First-principles data

DFT-r2SCAN predicts that SnZr2(100) (space group P4/nmm, #129) (4.1 Å film) has a density of states within about 0.2 eV of the Fermi energy of 1.175 states/eV per atom.
DFT-r2SCAN gives AuBiNiSn(11-20) (space group P3m1, #156) (4.2 Å film) a density of states within about 0.2 eV of the Fermi energy of 0.592 states/eV per atom.
DFT-PBEsol gives the (110) surface of TiNb (space group P4/mmm) (14.5 Å film) a density of states within about 0.2 eV of the Fermi energy of 1.611 states/eV per atom.
BEEF-vdW gives CaNi5Sc4(101) (space group P4/mmm, #123) (12.4 Å film) a density of states within about 0.2 eV of the Fermi energy of 0.744 states/eV per atom.
MS-PBEl predicts that the (100) surface of LaIn6 (space group P4/nbm) (9.8 Å film) (remark: doubtful) has a density of states within about 0.2 eV of the Fermi energy of 0.535 states/eV per atom.
DFT-HSE06 predicts that Au2Pt7 (space group P-31m, #162) has a density of states within about 0.2 eV of the Fermi energy of 0.852 states/eV per atom.
BEEF-vdW gives S3Sc2Y (space group P-3m1, #164) a density of states within about 0.2 eV of the Fermi energy of 0.509 states/eV per atom.
SG4 gives a (110) film of CuPd2V (about 8 Å thick, with Au for the outermost Cu) a density of states within about 0.2 eV of the Fermi energy of 0.877 states/eV per atom.
DFT-r2SCAN gives Au8Ga3Sn2(100) (space group C2/m, #12) (6.7 Å film) (remark: doubtful) a density of states within about 0.2 eV of the Fermi energy of 0.368 states/eV per atom.
BEEF-vdW predicts that S3Zr2(010) (space group C2/m, #12) (16.1 Å film) has a density of states within about 0.2 eV of the Fermi energy of 0.438 states/eV per atom.
DFT-HSE06 predicts that C54 Ge2Ti(110) (space group Fddd, #70) (4.3 Å film) has a density of states within about 0.2 eV of the Fermi energy of 0.195 states/eV per atom.
DFT-HSE06 predicts that the (110) surface of MgAgCuIn (space group F-43m) (6.9 Å film) (remark: doubtful) has a density of states within about 0.2 eV of the Fermi energy of 0.300 states/eV per atom.
DFT-HSE06 predicts that a (100) film of Ni3Ge (about 9 Å thick, with Ru for the outermost Ni) has a density of states within about 0.2 eV of the Fermi energy of 0.614 states/eV per atom.
optPBE-vdW gives Sb4V5(110) (space group I4/m, #87) (20.7 Å film) a density of states within about 0.2 eV of the Fermi energy of 0.742 states/eV per atom.
DFT-HSE06 gives the (110) surface of Y4RuPt3 (space group P4/mmm) (9.7 Å film) (remark: doubtful) a density of states within about 0.2 eV of the Fermi energy of 0.453 states/eV per atom.
DFT-HSE06 gives Fe2Pd5(001) (space group C2/c, #15) (10.5 Å film) a density of states within about 0.2 eV of the Fermi energy of 0.380 states/eV per atom and an electron spin polarization in an energy window around EF of -39.51 %.
GAM predicts that InLaZn2(001) (space group Pmma, #51) (7.7 Å film) (remark: doubtful) has a density of states within about 0.2 eV of the Fermi energy of 0.752 states/eV per atom.
DFT-r2SCAN gives a (010) film of AuInTe3Zr (about 8 Å thick (on the ordered crystal's own axes), with Tl for the outermost In) a density of states within about 0.2 eV of the Fermi energy of 0.120 states/eV per atom.
DFT-PBEsol predicts that the (001) surface of wolframite-type FeMoO4 (space group P2/c) (4.9 Å film) has a density of states within about 0.2 eV of the Fermi energy of 0.451 states/eV per atom, an electron spin polarization in an energy window around EF of -100 % and a largest local magnetic moment (spin contribution) of 3.237 μ_B.
DFT (LDA) predicts that Al3PtRhRu(010) (space group Amm2, #38) (6.2 Å film) has a density of states within about 0.2 eV of the Fermi energy of 0.500 states/eV per atom.
DFT-PBEsol predicts that GeHf4Ni(100) (space group I422, #97) (12.9 Å film) has a density of states within about 0.2 eV of the Fermi energy of 1.135 states/eV per atom.
DFT-PBEsol predicts that a (110) film of NbMnCoGa (about 10 Å thick, with Fe for the outermost Co) has a density of states within about 0.2 eV of the Fermi energy of 0.695 states/eV per atom, an electron spin polarization in an energy window around EF of -22.26 % and a largest local magnetic moment (spin contribution) of 3.004 μ_B.
BEEF-vdW gives the (11-20) surface of CaAuAs (space group P-6m2) (10.8 Å film) a density of states within about 0.2 eV of the Fermi energy of 0.274 states/eV per atom.
HSE12 gives La5AgIn4 (space group P4/mmm) a density of states within about 0.2 eV of the Fermi energy of 0.500 states/eV per atom.
HISS gives the (001) surface of Ti4CrN5 (space group I4/mmm) (10.4 Å film) (remark: not the ground state) a density of states within about 0.2 eV of the Fermi energy of 0.339 states/eV per atom, an electron spin polarization in an energy window around EF of 3.48 % and a largest local magnetic moment (spin contribution) of 2.611 μ_B.
r²SCAN+SOC predicts that the (100) surface of RuB (space group Immm) (5.8 Å film) has a density of states within about 0.2 eV of the Fermi energy of 0.497 states/eV per atom.
DFT-r2SCAN predicts that a (11-20) film of CuPY (about 8 Å thick (on the ordered crystal's own axes), with Ag for the outermost Cu) has a density of states within about 0.2 eV of the Fermi energy of 0.353 states/eV per atom.
DFT (LDA) gives PtSrZn (space group P-62m, #189) a density of states within about 0.2 eV of the Fermi energy of 0.269 states/eV per atom, a Hill-averaged shear modulus GH of 34.46 GPa, a VRH-averaged elastic modulus E of 90.46 GPa, a stiffness matrix element C11 of 106.0 GPa, a stiffness matrix element C12 of 54.55 GPa and a stiffness matrix element C13 of 69.15 GPa.
DFT-HSE06 gives Ag2BaSb2 (space group P4/nmm, #129) a density of states within about 0.2 eV of the Fermi energy of 0.283 states/eV per atom.
DFT (LDA) gives PtTi4Zn(101) (space group P4/mmm, #123) (8.9 Å film) a density of states within about 0.2 eV of the Fermi energy of 1.071 states/eV per atom.
DFT (LDA) gives Ag2Ga2Zn3(100) (space group C2/m, #12) (4.3 Å film) (remark: doubtful) a density of states within about 0.2 eV of the Fermi energy of 0.434 states/eV per atom.
HISS+SOC predicts that BPt(11-20) (space group P-3m1, #164) (7.7 Å film) has a density of states within about 0.2 eV of the Fermi energy of 0.186 states/eV per atom.